According to ωB97M-V/SMD//B3LYP-D4, aqueous H2O2 oxidation, with HCl participating, of the Si–Ge bond in a cluster mimicking SiGe (SiH(OH)2-GeH3) (stepwise oxidation mechanism, with 3 additional explicit waters, etchant as a preformed complex at 1 M) (remark: this method missed its lab check) has a ΔE_elec of the reactant complex vs. separated reactants of -43.6 kJ mol⁻¹, an electronic energy change from the isolated reactants to the first TS (silicon–oxygen bond formation and hydrogen transfer) of -1.1 kJ mol⁻¹, an electronic energy change from the separated reactants to the first intermediate (adduct) of -6.2 kJ mol⁻¹, an electronic energy of the second transition state (hydrogen transfer) with respect to the isolated reactants of -1.1 kJ mol⁻¹, an INT2 (adduct) electronic energy relative to infinitely separated reactants of -11.8 kJ mol⁻¹ and an electronic energy of the third transition state relative to the separated reactants (Ge-O forms, Si-Ge breaks, O-O breaks and H transfer) of 33.4 kJ/mol.
According to ωB97M-V/SMD//B3LYP-D4, the aqueous cleavage of the Si-O bond of Si(CH2CH2CF3)(OH)2-OSiH3 (a cluster model of a low-k film or a silane's monolayer) by water (helped by H3PO4) (explicit solvation by 3 further H2O, 1 mol dm⁻³ etchant, by an associative mechanism) (remark: this method missed its lab check) has a ΔE_elec of the reactant complex vs. separated reactants of -36.8 kJ mol⁻¹, an electronic energy of the first transition state (Si-O bond formation) relative to the separated reactants of 7.6 kJ mol⁻¹, an electronic energy change from the separated reactants to the first intermediate (adduct) of 3.2 kJ mol⁻¹, an electronic energy of the second transition state (hydrogen transfer) with respect to the isolated reactants of 12.5 kJ mol⁻¹, an INT2 (adduct) electronic energy relative to infinitely separated reactants of 13.0 kJ mol⁻¹ and an E_el(TS3, Si–O breaking and H transfer) − E_el(separated reactants) of 20.4 kJ mol⁻¹.